According to HSE06 hybrid DFT, the (100) surface of Cd3Zn2S3Te2 (space group I-4m2) (6.3 Å film) has a surface energy of 0.33 J/m^2.